When La2MoN3 [#71] is calculated with r2SCAN, for the best-conducting or the mean polarisation, the ħω_p of the lowest plasmon (most conductive polarisation or polarisation average) is 1.11 eV.
When YCoAl2 [#63] is calculated with r2SCAN, for the best-conducting or the mean polarisation (remark: above a zero of ε1 at 3.84 eV that is too damped to count), the ħω_p of the lowest plasmon (most conductive polarisation or polarisation average) is 15.17 eV.
When Ga3Se [#166] is calculated with r2SCAN+rVV10, for the best-conducting or the mean polarisation, the ħω_p of the lowest plasmon (most conductive polarisation or polarisation average) is 15.03 eV.
When Ca3Ni4Sn4 [#71] is calculated with r2SCAN, for the best-conducting or the mean polarisation (remark: above a zero of ε1 at 0.97 eV that is too damped to count), the ħω_p of the lowest plasmon (most conductive polarisation or polarisation average) is 13.69 eV.
We ran r2SCAN, for the best-conducting or the mean polarisation on ZrCoSn [#189] (remark: above a zero of ε1 at 0.43 eV that is too damped to count) and found that its ħω_p of the lowest plasmon (most conductive polarisation or polarisation average) is 16.44 eV.
When Ca5CuSi3 [#193] is calculated with r2SCAN, for the best-conducting or the mean polarisation (remark: above a zero of ε1 at 0.92 eV that is too damped to count), the ħω_p of the lowest plasmon (most conductive polarisation or polarisation average) is 12.50 eV.
When YGe2 [#65] is calculated with r2SCAN, for the best-conducting or the mean polarisation (remark: above a zero of ε1 at 1.28 eV that is too damped to count), the ħω_p of the lowest plasmon (most conductive polarisation or polarisation average) is 15.88 eV.
When CrTiVTe4 [#8] (wavelength: 633, thickness: 10) is calculated with r2SCAN, for the best-conducting or the mean polarisation (remark: above a zero of ε1 at 5.90 eV that is too damped to count), the ħω_p of the lowest plasmon (most conductive polarisation or polarisation average) is 17.64 eV.